NEtMe2 adsorbed on hydroxylated α-Al2O3(0001), with 15.3 bridging OH per nm², coverage 0.73 per nm², intact; r2SCAN+rVV10; deformation energy of the surface: 0.05 eV; deformation energy of the adsorbate: 0.01 eV; interaction energy of the deformed adsorbate and surface: -0.79 eV; nonlocal dispersion term of the adsorption energy: -0.34 eV
clean p(2×2) Si(100) with tilted (buckled) surface dimers and adsorbed TaCl5, coverage 0.85 per nm², intact; r2SCAN+rVV10 (remark: partly dissociated, with a bond stretched by over 18%; at best metastable, as a reacted form is lower in r2SCAN+rVV10); deformation energy of the surface: 0.64 eV; deformation energy of the adsorbate: 2.45 eV; interaction energy of the deformed adsorbate and surface: -5.31 eV; nonlocal dispersion term of the adsorption energy: -0.47 eV; zero-point energy change on adsorption: 0.01 eV; highest harmonic wavenumber of the adsorbate: 404 cm-1
AlMe2(OiPr) adsorbed on amorphous SiO2 with 4.1 Si-CH3 per nm², coverage 0.69 per nm², intact; r2SCAN+rVV10 (remark: one small patch, and a learned potential made the glass); deformation energy of the surface: 2.77 eV; deformation energy of the adsorbate: 0.91 eV; interaction energy of the deformed adsorbate and surface: -5.04 eV; nonlocal dispersion term of the adsorption energy: -0.74 eV
H2O2 adsorbed on amorphous HfO2 with 6.7 OH per nm², coverage 0.84 per nm², intact; r2SCAN+rVV10 (remark: one small patch, and a learned potential made the glass); deformation energy of the surface: 0.45 eV; deformation energy of the adsorbate: 0.09 eV; interaction energy of the deformed adsorbate and surface: -1.88 eV; nonlocal dispersion term of the adsorption energy: -0.25 eV; zero-point energy change on adsorption: 0.08 eV; highest harmonic wavenumber of the adsorbate: 3191 cm-1